Ag₅Sc (space group C2/m, #12) / HSEsol / atomic volume 17.5 A^3/atom
cubic Laves phase Rh₂Ca / DFT-LDA / atomic volume 16.8 A^3/atom